Calculated properties

Ni9Sc2Zr (R-3m, No. 166)
functional: r2SCAN+SOC
magnetocrystalline anisotropy coefficient: 0.055 MJ/m³
magnetic anisotropy energy (MAE): 0.0059 meV per magnetic atom

Bi2Fe2O7 (Fd-3m, No. 227)
functional: DFT-r2SCAN
Weiss temperature θ_W: -48 K